Calculated properties

Task: estimate the r²SCAN+U result for cubic W2Zr2O7 (space group No. 227) (temperature: 300).
Answer: four-phonon contribution to the total scattering of heat-carrying phonons at 300 K (r2SCAN+U) 10 % and Λ_50 (r2SCAN+U phonon BTE, 300 K) 33.0 nm